DFT results

[PBEsol] Cu2InGaO4 (C2/m): electron effective mass m* = 0.47 m₀
[LDA] Ge2As2STe4 (R3m), +2% biaxial strain parallel to (0001): energy difference ΔE with respect to the unstrained lattice = 6.492 meV atom⁻¹, average in-plane stress (tensile positive) = 1.997 GPa